amorphous HfO2 with 6.7×10¹⁴ OH/cm², reaction [C2H5S]* + Hf(NMe2)4 → NMe2* + [C2H5S]Hf(NMe2)3 (Hf(NMe2)4 = tetrakis(dimethylamido)hafnium) at a full inhibitor layer of ethanethiol (bound by EtSH + OH* → C2H5S* + H2O; 3.3 per nm²), less one molecule per cell,, in-plane cell area 1.19 nm², pressure of the gas 10 Pa | transition-state theory on HSE06-D3(BJ)//r²SCAN+rVV10 (remark: not checked against measurements; an unconfirmed saddle; in the adsorbed product the ligand only bridges to the surface; one patch of a glass that a learned potential made; the separated products may be too high; with estimated vibrations) | log10 of the net rate per site in s⁻¹, ignoring competing reactions (150 °C): -3.1 | log10 of the net rate per site in s⁻¹, ignoring competing reactions (250 °C): -3.0 | log10 of the net rate per site in s⁻¹, ignoring competing reactions (350 °C): -3.8
clean Cu(111), reaction Si(nPr)(OMe)3 → C6H15O3Si* + H* (by C-H scission; Si(nPr)(OMe)3 = trimethoxy(propyl)silane), in-plane cell area 1.48 nm², pressure of the gas 10 Pa | transition-state theory on r²SCAN+rVV10 (remark: this method missed its lab check on sticking probabilities; with estimated vibrations) | Arrhenius activation energy of the reaction from the adsorbed state (250 °C): 1.20 eV | log10 of the prefactor of the reaction from the adsorbed state in s⁻¹ (250 °C): 12.2 | log10 of the rate constant of the reaction from the adsorbed state in s⁻¹ (250 °C): 0.6 | log10 of the reverse rate constant in s⁻¹ (250 °C): 5.9 | log10 of the reaction probability per collision (250 °C): -6.5